Computed values

Crystal  Space group  Case  Functional  Remark  Result
SnTi2Sr3O9  P4/mmm  uniaxial strain ε = -0.8% along [001]  DFT-PBEsol  -  strain energy per atom 0.810 meV/atom; uniaxial stress (+ tensile, − compressive) -2.422 GPa
CsCaI2Br  Pmmm  +2% biaxial strain in the (001) plane  HSE06@PBE  -  computed minimum vertical band gap 4.632 eV
Ni8CO  P4/mmm  -  DFT-PBEsol  -  net magnetic moment μ 0.23 μB per atom
InGa2N3  P63/mcm  -  rev-vdW-DF2  doubtful  orientationally averaged effective hole mass (harmonic average) 4.164 mₑ